DFT results

Crystal, Space group, Method, Calculated VBM–CBM gap [eV]
RbSr2US5, #71, HSE06, 2.06
VMnAl, #156, r2SCAN, 0.00
C24H32CdN4O14S2, P-1, r2SCAN+rVV10, 3.11
C14H10N2O5Zn, P2/c, r2SCAN+rVV10, 1.95
SrNiSi2O6, C2/c, HSE06, 5.78
C12H8ClNO2S2, P-1, r2SCAN+rVV10, 1.67
C23H15BrO, #4, HSE06, 3.08
Li4ZnF7, #8, HSE06, 0.22